DFT results

reactant adduct in the vapor-phase protolysis step Ta(NH₂)Br₄ + NH₃ → Ta(NH₂)₂Br₃ + HBr, total electron spin 0; ωB97X-D3(BJ); H–Br distance (bond formed in the reaction): 2.80 angstrom; Mayer bond order of the H–Br bond formed in the reaction: 0.00